CCSD(T)//ωB97X-D3(BJ) predicts that gaseous GaMe(nPr) (name: methyl(propyl)gallium) (remark: not checked against measurements) has a vertical ionization energy of 6.79 eV, an IE_ad of 5.79 eV, a vertical EA of 0.66 eV, an adiabatic electron affinity Eea of 1.10 eV and an anion vertical detachment energy of 1.39 eV.
PBE0-D3(BJ)//ωB97X-D3(BJ) predicts that gaseous AcOnBu (name: butyl acetate) has a vertical ionization energy of 10.04 eV.
ωB97M-V//ωB97X-D3(BJ) predicts that gaseous Pd(allyl)H (name: (allyl)hydridopalladium) (remark: not checked against measurements) has a vertical ionization energy of 8.30 eV, a vertical EA of 0.46 eV, an adiabatic electron affinity Eea of 0.89 eV and an anion vertical detachment energy of 1.30 eV.
B2GP-PLYP-D3(BJ)//ωB97X-D3(BJ) predicts that gaseous AlH3(NEtMe2) (name: (ethyldimethylamine)trihydridoaluminium (DMEAA)) (remark: not checked against measurements) has a vertical ionization energy of 9.59 eV and an IE_ad of 8.41 eV.
PBE0-D3(BJ)//ωB97X-D3(BJ) gives gaseous Zr(MeCp)(OMe) (name: methoxo(methylcyclopentadienyl)zirconium) (remark: not checked against measurements) a vertical ionization energy of 5.65 eV, an IE_ad of 5.59 eV and a vertical EA of 0.28 eV.
ωB97M-V//ωB97X-D3(BJ) gives gaseous ScMe (name: methylscandium) (remark: not checked against measurements; spin-contaminated; not a one-electron transition, so may not be a spectrum's first strong band) a vertical ionization energy of 6.13 eV.
B2GP-PLYP-D3(BJ)//ωB97X-D3(BJ) predicts that gaseous SrH2 (name: strontium dihydride) (remark: not checked against measurements) has a vertical ionization energy of 7.53 eV, an IP_ad (cation rearranges during geometry optimization) of 5.13 eV, a vertical EA of 0.57 eV, an adiabatic electron affinity Eea of 0.67 eV and an anion vertical detachment energy of 0.75 eV.
r²SCAN-D4//ωB97X-D3(BJ) gives gaseous C2F5COF (name: pentafluoropropionyl fluoride) (remark: this method's mean absolute error is over its lab check's limit) a vertical ionization energy of 12.00 eV and an adiabatic electron affinity Eea of 0.85 eV.
r²SCAN-D4//ωB97X-D3(BJ) gives gaseous SiF(NH2)2 (name: diamidofluorosilicon) (remark: not checked against measurements) a vertical ionization energy of 8.02 eV, an IE_ad of 6.45 eV, a vertical EA of 0.32 eV, an adiabatic electron affinity Eea of 0.90 eV and an anion vertical detachment energy of 1.92 eV.
ωB97M-V//ωB97X-D3(BJ) predicts that gaseous Ru(allyl)Cl(CO)3 (name: (allyl)tricarbonylchlororuthenium) (remark: not checked against measurements) has a vertical ionization energy of 9.23 eV, an IE_ad of 8.42 eV, an electron affinity (adiabatic, anion rearranged) of 1.05 eV and an anion vertical detachment energy (after anion rearrangement) of 2.69 eV.
B2GP-PLYP-D3(BJ)//ωB97X-D3(BJ) gives gaseous B(NH2)3 (name: triaminoborane) a vertical ionization energy of 9.08 eV.
ωB97M-V//ωB97X-D3(BJ) predicts that gaseous WH2F (name: fluorodihydridotungsten) (remark: not checked against measurements) has a vertical ionization energy of 8.71 eV, an IE_ad of 8.51 eV, a vertical EA of 0.54 eV, an adiabatic electron affinity Eea of 1.00 eV and an anion vertical detachment energy of 1.69 eV.
r²SCAN-D4//ωB97X-D3(BJ) gives gaseous Al(SiMe3)Cl2 (name: dichloro(trimethylsilyl)aluminium) (remark: not checked against measurements) a vertical ionization energy of 9.01 eV, an IE_ad of 8.25 eV, a vertical EA of 0.31 eV, an adiabatic electron affinity Eea of 1.11 eV and an anion vertical detachment energy of 1.99 eV.
CCSD(T)//ωB97X-D3(BJ) predicts that gaseous Mo(CO)(CNMe) (name: carbonyl(methyl isocyanide)molybdenum) (remark: a ground state's spin is unsure) has a vertical ionization energy of 6.56 eV.
ωB97M-V//ωB97X-D3(BJ) gives gaseous TeBr4 (name: tellurium tetrabromide) (remark: not checked against measurements) a vertical ionization energy of 9.47 eV, an IE_ad of 9.21 eV, a vertical EA of 2.15 eV, an adiabatic electron affinity Eea of 3.49 eV and an anion vertical detachment energy of 4.43 eV.
PBE0-D3(BJ)//ωB97X-D3(BJ) predicts that gaseous GeCl3(dmp) (name: trichloro(3-dimethylaminopropyl)germane) (remark: not checked against measurements) has a vertical ionization energy of 8.74 eV, an IE_ad of 7.65 eV, an adiabatic electron affinity Eea of 1.29 eV and an anion vertical detachment energy of 2.82 eV.
r²SCAN-D4//ωB97X-D3(BJ) predicts that gaseous ZrCl3(OiPr) (name: trichloro(isopropoxo)zirconium) (remark: not checked against measurements) has a vertical ionization energy of 10.19 eV, an IE_ad of 9.78 eV, a vertical EA of 0.26 eV, an adiabatic electron affinity Eea of 0.92 eV and an anion vertical detachment energy of 1.76 eV.
PBE0-D3(BJ)//ωB97X-D3(BJ) gives gaseous PCl2(NCO) (name: dichloro(isocyanato)phosphine) (remark: not checked against measurements) a vertical ionization energy of 10.02 eV, an IE_ad of 9.35 eV, an adiabatic electron affinity Eea of 1.50 eV and an anion vertical detachment energy of 3.68 eV.
PBE0-D3(BJ)//ωB97X-D3(BJ) gives gaseous Nb(OEt)5 (name: pentaethoxoniobium) (remark: not checked against measurements) a vertical ionization energy of 8.96 eV, an IE_ad of 7.81 eV, an adiabatic electron affinity Eea of 0.54 eV and an anion vertical detachment energy of 1.23 eV.
CCSD(T)//ωB97X-D3(BJ) predicts that gaseous SnH(OH)3 (name: hydridotrihydroxotin) (remark: not checked against measurements) has a vertical ionization energy of 11.44 eV, an IE_ad of 10.54 eV, an adiabatic electron affinity Eea of 0.56 eV and an anion vertical detachment energy of 2.08 eV.
PBE0-D3(BJ)//ωB97X-D3(BJ) predicts that gaseous Ge(OEt)3 (name: triethoxogermanium) (remark: not checked against measurements) has a vertical ionization energy of 7.97 eV, an IE_ad of 6.76 eV, a vertical EA of 1.47 eV, an adiabatic electron affinity Eea of 2.50 eV and an anion vertical detachment energy of 3.25 eV.
ωB97M-V//ωB97X-D3(BJ) predicts that gaseous Sn(vinyl)2 (name: divinyltin) (remark: not checked against measurements) has a vertical ionization energy of 8.12 eV, an IE_ad of 7.73 eV, a vertical EA of 0.87 eV, an adiabatic electron affinity Eea of 1.01 eV and an anion vertical detachment energy of 1.01 eV.
B2GP-PLYP-D3(BJ)//ωB97X-D3(BJ) gives gaseous TaEtCl (name: chloro(ethyl)tantalum) (remark: not checked against measurements; a ground state's spin is unsure) a vertical ionization energy of 7.21 eV, an IP_ad (cation rearranges during geometry optimization) of 6.93 eV, a vertical EA of 0.74 eV, an adiabatic electron affinity Eea of 0.75 eV and an anion vertical detachment energy of 1.25 eV.
r²SCAN-D4//ωB97X-D3(BJ) gives gaseous Hf(NMe2)3(OiPr) (name: tris(dimethylamido)(isopropoxo)hafnium) (remark: not checked against measurements) a vertical ionization energy of 6.96 eV and an IE_ad of 6.61 eV.